First-principles data

Calculations on hexagonal TiCrAs (titanium chromium arsenide) in No. 189 with DFT (LDA) yield a volume of 13 Å³/atom.